At the r2SCAN + SOC level, Zn2Sn2SbAs3 (C2) (remark: The undoped crystal's own electrons and holes change the coefficient by 10 μV/K or more up to 10¹⁸ per cm³ at 300 K, up to 10¹⁹ at 600 K and up to 10¹⁹ at 900 K, and the second set's often at heavier doping and lower temperature too. Those values, of which some even have their sign reversed, hang on the gap, and on giving electrons and holes the same relaxation time. r2SCAN usually makes a gap too narrow. HSE06 gives these bands a gap of 0.46 eV) shows a 300 K intrinsic carrier concentration of 8.4e+16 cm^-3, a 600 K intrinsic carrier concentration of 8.4e+17 cm^-3 and a 900 K intrinsic carrier concentration of 3.6e+18 cm^-3.
At the r2SCAN + SOC level, Ba2Sn (Pnma) (remark: The undoped crystal's own electrons and holes change the coefficient by 10 μV/K or more up to 10¹⁹ per cm³ at 600 K and up to 10²⁰ at 900 K, and the second set's often at heavier doping and lower temperature too. Those values, of which some even have their sign reversed, hang on the gap, and on giving electrons and holes the same relaxation time. r2SCAN usually makes a gap too narrow. HSE06 gives these bands a gap of 0.38 eV) shows a 300 K intrinsic carrier concentration of 6.2e+16 cm^-3, a 600 K intrinsic carrier concentration of 2.3e+18 cm^-3 and a 900 K intrinsic carrier concentration of 1.4e+19 cm^-3.
According to HSE06 + SOC, BaCuScS3 (Cmcm) has a 900 K intrinsic carrier concentration of 1.3e+15 cm^-3.
At the r2SCAN + SOC level, AgNbO3 (silver niobate) (Cmcm) (remark: The undoped crystal's own electrons and holes change the coefficient by 10 μV/K or more up to 10¹⁸ per cm³ at 900 K, and the second set's often at heavier doping and lower temperature too. Those values hang on the gap, and on giving electrons and holes the same relaxation time. r2SCAN usually makes a gap too narrow. HSE06 gives these bands a gap of 2.36 eV) shows a 900 K intrinsic carrier concentration of 9.9e+16 cm^-3.